First-principles data

- α-cristobalite SiO2(101) with 4.9 single silanols per nm², band of the bend of OH bonded to Ge (the lower in wavenumber of 2 such; one mode per cell) at the reacting site after the step Ge-O-H* + HfCl4 → Ge-O-HfCl3* + HCl (earlier: GeCl4 binds at O-H and loses Cl as HCl, then H2O replaces the grafted group's Cl with OH, releasing HCl (three times)), 1.6 nm² cell: rev-vdW-DF2 (remark: such values missed their lab check in r2SCAN+rVV10; the product may have lower forms) harm. freq. 936 1/cm
- amorphous InGaZnO4 with 6.9 OH per nm², band of the bend of OH bonded to two Zn (the lower in wavenumber of 2 such; one mode per cell) at the reacting site after the step O-HfCl3* + H2O → O-HfCl2(OH)* + HCl (earlier: HfCl4 binds at O-H and loses Cl as HCl), 1.2 nm² cell: rev-vdW-DF2 (remark: such values missed their lab check in r2SCAN+rVV10; one small patch, and a learned potential made the glass; other bonds also changed, which the equation doesn't show; the product may have lower forms; less sure, as it couples to atoms that were held) harm. freq. 774 1/cm
- ordered Hf0.5Zr0.5O2 (Pc), O-site C neighboring O-site C (C_{O}–C_{O}), polar orthorhombic phase, Hf and Zr in alternate (001) planes, charge +4, at a 4-fold site of O, C1 symmetry, local vibrational mode: the highest of 4, shared by the defect's C and C: RPBE at r2SCAN's lattice (remark: its lab check passed, but had no case like this; the structure may be metastable in r2SCAN) harm. freq. 1473 1/cm
- bare Ir(111) surface, band of the bend of CH bonded to two C and Pt (mixed with the C-C stretch of CH bonded to two C and Pt; the highest in wavenumber of 4 such; one mode per cell) at the reacting site after the step Pt(MeCp)Me3 → C9H15Pt* + H* (Pt(MeCp)Me3 dissociates at a C-H bond of the ring's methyl), cell covering 1.0 square nanometres: PBEsol (remark: such values missed their lab check in r2SCAN+rVV10; the product may have lower forms) harm. freq. 1306 1/cm
- hydroxylated α-Al2O3(0001), with 15.3 bridging OH per nm², band of the bend of CH bonded to two C and Ru (the 6th highest in wavenumber of 7 such; one mode per cell) at the reacting site after the step Ru(chd)(CO)3 → Ru(chd)(CO)2* + CO (chd = 1,3-cyclohexadiene), 1.4 nm² cell: PBEsol (remark: such values missed their lab check in r2SCAN+rVV10; the product may have lower forms) harm. freq. 893 1/cm
- bare InAs(110), band of the Hf-Cl stretch of Cl bonded to Hf (the higher in wavenumber of 2 such; one mode per cell) at the reacting site after the step HfCl4 → HfCl3* + Cl*, 1.6 nm² cell: PBEsol (remark: the product may have lower forms) harm. freq. 403 1/cm
- 4H-silicon carbide (P63mc), C self-interstitial neighboring Si-site Ti (C_{i}–Ti_{Si}), 4H polytype, charge -1, Cs symmetry, local vibrational mode: the highest of 3, an asymmetric C-C-Si stretch: HSE06 at r2SCAN's lattice harm. freq. 1491 1/cm
- wurtzite gallium nitride, N-site F (F_{N}), charge 0, C1 symmetry, local vibrational mode: the only one, in a phonon gap: PBEsol at r2SCAN's lattice (remark: its lab check passed, but had no case like this) harm. freq. 401 1/cm
- (0001) surface of β-Si3N4 bearing 6.0 NH2 and 6.0 NH per square nanometer, band of the bend of NH bonded to two Si (the 2nd highest in wavenumber of 3 such; 2 modes per cell) at the reacting site after the step N-H* + Si(nPr)Cl3 → N-Si(nPr)Cl2* + HCl, cell covering 1.5 square nanometres: PBEsol (remark: such values missed their lab check in r2SCAN+rVV10; the product may have lower forms) intensity-weighted average harmonic wavenumber 1161 1/cm
- bare Ru(0001) surface, band of the C-H stretch of CH3 bonded to N (the 6th highest in wavenumber of 7 such; 4 modes per cell) at the reacting site after the step Ta(NMe2)5 → Ta(NMe2)4* + NMe2*, cell covering 1.0 square nanometres: r2SCAN+rVV10 (remark: such values missed their lab check in r2SCAN+rVV10; the product may have lower forms) intensity-weighted average harmonic wavenumber 2810 1/cm, anharmonic vibrational frequency in the Morse approximation 2676 1/cm, harmonic wavenumber with deuterium substituted for hydrogen 2041 1/cm
- p(2×2) asymmetric-dimer phase of bare Ge(100), band of the scissor of CH2 bonded to C and N (mixed with the antisymmetric deformation of CH3 bonded to N; antisymmetric deformation of CH3 bonded to C; 4 modes per cell) at the reacting site after the step Hf(NEtMe)4 → Hf(NEtMe)3* + NEtMe*, cell covering 1.3 square nanometres: PBEsol (remark: another conformer than in r2SCAN+rVV10; the product may have lower forms) intensity-weighted average harmonic wavenumber 1408 1/cm
- 2×1-reconstructed (100) face of silicon with one hydrogen atom chemisorbed on every dimer atom, band of the rock of CH3 bonded to C (mixed with the rock of CH2 bonded to two C; rock of CH2 bonded to C and Si; one mode per cell) at the reacting site after the step Si-H* + Si(nPr)(OMe)3 → Si-Si(nPr)(OMe)2* + MeOH, cell covering 1.2 square nanometres: r2SCAN+rVV10 (remark: the product may have lower forms) harm. freq. 794 1/cm
- w-aluminum nitride, N monovacancy neighboring Al-site B (V_{N}–B_{Al}), charge +2, Cs symmetry, local vibrational mode: the 2nd highest of 2: PBEsol at r2SCAN's lattice harm. freq. 968 1/cm
- HfO2 (Pca21), N on O's site next to Ta on Hf's site, charge 0, at a 4-fold site of O, C1 symmetry, local vibrational mode: the only one: HSE06 at r2SCAN's lattice (remark: its lab check passed, but had no case like this; may lie within the host's longitudinal optical band) harm. freq. 810 1/cm
- B4 zinc oxide, O-site S neighboring Zn-site Cu (S_{O}–Cu_{Zn}), charge +2, C1 symmetry, local vibrational mode: the 3rd highest of 3 found about its light atoms, mostly of atoms other than the defect's S, in a phonon gap: r2SCAN (remark: its lab check passed, but had no case like this) harm. freq. 288 1/cm, harmonic vibrational wavenumber after ³²S → ³⁴S isotopic substitution at the S atom of the defect 287 1/cm, ω_harm (¹⁶O→¹⁸O, one O at 1.66 Å from defect S) 279 1/cm
- zinc-blende ZnSe (F-43m), Zn-site Li (Li_{Zn}), charge -1, Td symmetry, local vibrational mode: the only one, 3-fold degenerate: RPBE at r2SCAN's lattice ω_harm (64-site cell, 1 k-point) 406 1/cm